{"compound": "Ga3AlO6", "space_group": "R3", "system": "neutral Al-on-Ga antisite (site 3 of 3), 40-atom cell, from the pure elements", "method": "r2SCAN", "remark": "doubtful: it includes the strain energy of another functional's geometry", "defect formation energy [eV]": -2.90}
{"compound": "InGaAl6N8", "space_group": "Pm", "system": "neutral N vacancy (site 4 of 8), 32-atom cell, from the pure elements", "method": "PBE", "remark": "doubtful: it includes the strain energy of another functional's geometry", "defect formation energy [eV]": 3.97}
{"compound": "6H-carborundum", "system": "neutral C-on-Si antisite defect (site 1 of 3), 48-atom cell, C-rich", "method": "revPBE", "remark": "doubtful: it includes the strain energy of another functional's geometry", "defect formation energy [eV]": 2.71}
{"compound": "Ge4Si", "space_group": "Imma", "system": "neutral Si-on-Ge antisite defect (site 4 of 4), 30-atom cell, Si-rich", "method": "SevenNet-0 (machine-learned potential)", "defect formation energy [eV]": -0.02}